First-principles data

DyCo2Si2 (I4/mmm)
functional: r2SCAN
formation energy from the elements: -0.8 eV atom⁻¹